Simulation summary

Calculations on a surface Hf atom (bonded to 6 O, and to O of the adsorbate; 1.6 Å below the adsorbate-free surface's top heavy atom; one of 2 alike) beside the adsorbed product of the step O-H* + Hf(OiPr)4 → O-Hf(OiPr)3* + iPrOH on hydroxylated monoclinic HfO<sub>2</sub>(-111) surface (2.3 terminal OH/nm², 2.3 bridging OH/nm²) (0.76 nm⁻² coverage) with PBEsol ΔSCF on r2SCAN+rVV10 geometries (remark: its lab check passed, but had no case like this; its calibration, in a metal, may not carry over; the product may have lower forms; less sure for a transition metal in a compound) yield a Hf 4f7/2 BE (vs. E<sub>vac</sub> of the adsorbate-free surface, one-point calibration to experiment) of 21.11 eV.

With HSE06 ΔSCF on r2SCAN+rVV10 geometries, we obtain for a Hf atom (in Cl3H2HfO3Sn; bonded to 2 O and 3 Cl) of the adsorbed product of the step Sn-O-H* + HfCl4 → Sn-O-HfCl3* + HCl (earlier: SnCl4 binds at O-H and loses Cl as HCl, then H2O replaces the grafted group's Cl with OH, releasing HCl (three times)) on OH-terminated α-cristobalite SiO<sub>2</sub>(101) bearing 4.9 single Si–OH groups per square nanometer (0.61 nm⁻² coverage) (remark: its lab check passed, but had no case like this; its calibration, in a metal, may not carry over; the product may have lower forms; less sure for a transition metal in a compound) a Hf 4f7/2 BE (vs. E<sub>vac</sub> of the adsorbate-free surface, one-point calibration to experiment) of 23.11 eV.